First-principles data

r2SCAN predicts that orthorhombic WCr₃ (space group Cmcm, orthorhombic) has a D(E_F) with spin-orbit interaction of 0.21 per eV per atom and a cohesive energy with SOC of 4.37 eV per atom.

r2SCAN predicts that monoclinic Sc₄Ti₂Ge₃N₃ (space group C2/c, monoclinic) has a Sc 3d partial density of states at the Fermi level per eV per Sc atom of 0.34, a Ti 3d partial density of states at the Fermi level per eV per Ti atom of 0.81, a Ge 4s partial density of states at the Fermi level per eV per Ge atom of 0.011, a Ge 4p partial density of states at the Fermi level per eV per Ge atom of 0.13 and a N 2p partial density of states at the Fermi level per eV per N atom of 0.040.